crystal	space group	case	theory	directionally averaged lattice contribution to the thermal conductivity at 300 K (MLFF + BTE) [W/m·K]	MLIP-BTE lattice thermal conductivity κL in the best-conducting direction at 300 K [W/m·K]	lattice thermal conductivity along the least conductive direction at 300 K (BTE, machine-learned potential) [W/m·K]	max/min LTC anisotropy at 300 K (MLIP-BTE)	mean lattice contribution to the thermal conductivity at 300 K with all elements monoisotopic (Boltzmann equation, machine-learnt potential) [W/m·K]	MLIP-predicted mean relative line width of the phonon modes at 300 K from the Peierls-Boltzmann equation [%]
Cu2 Hg1 Se1 Si1 Te3	No. 8	temperature: 300	Boltzmann equation in PET-MAD, on a structure that the potential relaxed and DFT didn't	1.85	1.96	1.66	1.18	1.86	2.74